HSE06 hybrid DFT run on zincblende SiGe, Zn_Si center, an ordered alloy, charge 0, spin 1, about C3v symmetry, nucleus: Si with 4 Ge at 2.37 to 2.41 Å, 2.37 Å from the atom with the most spin, mean of 3 alike (remark: probably depends on the cell's size; the isotropic part lacks core polarization) finished: ²⁹Si principal hyperfine coupling constant (smallest in magnitude) = 1.83 MHz, ²⁹Si principal hyperfine coupling constant (intermediate in magnitude) = 3.37 MHz, ²⁹Si principal hyperfine coupling constant of largest magnitude = 4.46 MHz
HSE06 hybrid DFT run on low quartz (SiO2), Na_i–N_O center, charge +1, spin 1/2, about C1 symmetry, nucleus: Si with 3 O at 1.60 to 1.61 Å and 1 N at 1.73 Å, 1.73 Å from the atom with the most spin (remark: the isotropic part lacks core polarization) finished: ²⁹Si principal hyperfine coupling constant (smallest in magnitude) = 34.2 MHz, ²⁹Si principal hyperfine coupling constant (intermediate in magnitude) = 35.6 MHz, ²⁹Si principal hyperfine coupling constant of largest magnitude = 36.6 MHz
HSE06 hybrid DFT run on diamond cubic Si [Fd-3m], Li_i–Pt_Si center, charge 0, spin 1/2, about C1 symmetry, nucleus: Si with 3 Si at 2.35 to 2.38 Å, 1 Pt at 2.36 Å and 1 Li at 2.67 Å, 2.36 Å from the atom with the most spin (remark: the ground state is unsure; the isotropic part lacks core polarization) finished: ²⁹Si principal hyperfine coupling constant (smallest in magnitude) = -83.9 MHz, ²⁹Si principal hyperfine coupling constant (intermediate in magnitude) = -85.0 MHz, ²⁹Si principal hyperfine coupling constant of largest magnitude = -144 MHz
HSE06 hybrid DFT run on β-Si3N4 [P63/m], Pd_Si center, charge -3, spin 1/2, about C1 symmetry, nucleus: Si with 4 N at 1.65 to 1.77 Å, 3.22 Å from the atom with the most spin (remark: the isotropic part lacks core polarization) finished: ²⁹Si principal hyperfine coupling constant (smallest in magnitude) = 5.37 MHz, ²⁹Si principal hyperfine coupling constant (intermediate in magnitude) = 8.03 MHz, ²⁹Si principal hyperfine coupling constant of largest magnitude = 9.11 MHz
HSE06 hybrid DFT run on 4H-SiC, Hg_Si center, 4H polytype, charge 0, spin 1, on the hexagonal site of Si, about Cs symmetry, nucleus: Si with 4 C at 1.85 to 1.89 Å, 1.85 Å from the atom with the most spin, mean of 4 alike (remark: the isotropic part lacks core polarization) finished: ²⁹Si principal hyperfine coupling constant (smallest in magnitude) = 9.57 MHz, ²⁹Si principal hyperfine coupling constant (intermediate in magnitude) = 10.0 MHz, ²⁹Si principal hyperfine coupling constant of largest magnitude = 10.4 MHz
HSE06 hybrid DFT run on Si2N2O [Cmc21], Sc on Si's site, charge +1, spin 1, about C1 symmetry, nucleus: Si with 1 O at 1.61 Å and 3 N at 1.71 to 1.76 Å, 1.76 Å from the atom with the most spin (remark: the isotropic part lacks core polarization) finished: ²⁹Si principal hyperfine coupling constant (smallest in magnitude) = 11.9 MHz, ²⁹Si principal hyperfine coupling constant (intermediate in magnitude) = 12.4 MHz, ²⁹Si principal hyperfine coupling constant of largest magnitude = 12.6 MHz
HSE06 hybrid DFT run on ZrSiO4 [I41/amd], H_i–V_O center, charge -2, spin 1/2, about C1 symmetry, nucleus: Si with 4 O at 1.59 to 1.64 Å, 3.23 Å from the atom with the most spin (remark: the isotropic part lacks core polarization) finished: ²⁹Si principal hyperfine coupling constant (smallest in magnitude) = -9.50 MHz, ²⁹Si principal hyperfine coupling constant (intermediate in magnitude) = -9.89 MHz, ²⁹Si principal hyperfine coupling constant of largest magnitude = -12.3 MHz
HSE06 hybrid DFT run on HfSiO4 [I41/amd], Si_Hf–Si_Hf center, charge +1, spin 1/2, about C1 symmetry, nucleus: Si with 4 O at 1.59 to 1.68 Å, part of the defect, 3.97 Å from the atom with the most spin (remark: the isotropic part lacks core polarization) finished: ²⁹Si principal hyperfine coupling constant (smallest in magnitude) = 0.22 MHz, ²⁹Si principal hyperfine coupling constant (intermediate in magnitude) = 0.23 MHz, ²⁹Si principal hyperfine coupling constant of largest magnitude = -0.42 MHz
HSE06 hybrid DFT run on zincblende GaP, Si_Ga–O_P center, charge +1, spin 1/2, about Cs symmetry, nucleus: Si with 1 O at 1.64 Å and 3 P at 2.27 to 2.34 Å, part of the defect, 3.9 Å from the atom with the most spin (remark: this charge is never the stable one; the isotropic part lacks core polarization) finished: ²⁹Si principal hyperfine coupling constant (smallest in magnitude) = -8.82 MHz, ²⁹Si principal hyperfine coupling constant (intermediate in magnitude) = -8.99 MHz, ²⁹Si principal hyperfine coupling constant of largest magnitude = -16.0 MHz